{"compound": "barium magnesium niobium oxide (Ba3MgNb2O9)", "space_group": "P-3m1", "method": "r²SCANh", "theoretical bandgap [eV]": 4.15}
{"compound": "Zn3MgO4", "space_group": "Cm", "method": "r2SCAN", "proportion of the positive part of the thermal expansion coefficient α at room temperature cancelled by phonons with Grüneisen parameter γ < 0, from the r2SCAN functional [%]": 22, "mean linear thermal expansion coefficient at room temperature within the full quasi-harmonic approximation (r2SCAN) [×10⁻⁶ K⁻¹]": 4.5, "thermoelastic relaxation strength ΔTE (r²SCAN, T = 300 K) [parts per thousand]": 2.69}
{"compound": "SnOs", "space_group": "P213", "system": "temperature: 300", "method": "PBEsol", "phonon contribution to the thermal conductivity along c at room temperature (Peierls–Boltzmann equation, GGA-PBEsol) [W m-1 K-1]": 2.49}
{"compound": "CuZnGaSe3", "space_group": "Cm", "method": "HSE06", "formation enthalpy [eV per atom]": -0.70}